First-principles data

1. La3CoAl3Sn2 (P-62m), (10-10) surface, 12.8 Å film: DFT (r2SCAN) E_vac − E_F 3.09 eV
2. La5PAs4 (Immm), (100) surface, 8.6 Å film: DFT-LDA E_vac − E_F 3.43 eV